With r2SCAN meta-GGA, we obtain for TiW3Fe8 (P3m1, trigonal) a G of 107 GPa, a Young's modulus of 272 GPa, a Poisson's ratio σ of 0.27, a ρ of 11.2 g/cm3, an inverse volume compressibility of 200 GPa and an A_U of 0.06.

Calculations on Ca3Ni8Zn (R3m, rhombohedral) with r2SCAN meta-GGA yield a G of 45.4 GPa, a Young's modulus of 120 GPa, a Poisson's ratio σ of 0.32, a ρ of 6.39 g/cm3, an inverse volume compressibility of 112 GPa and an A_U of 0.15.

With r2SCAN meta-GGA, we obtain for BaGe(AsO4)2 (C2/m) a G of 46.1 GPa, a Young's modulus of 113 GPa, a Poisson's ratio σ of 0.23, a ρ of 4.82 g/cm3, an inverse volume compressibility of 59.9 GPa and an A_U of 0.87.

With r2SCAN+rVV10, we obtain for PrBi (Fm-3m, cubic) a G of 33.3 GPa, a Young's modulus of 83.3 GPa, a Poisson's ratio σ of 0.25, a ρ of 8.38 g/cm3, an inverse volume compressibility of 55.9 GPa and an A_U of 1.6.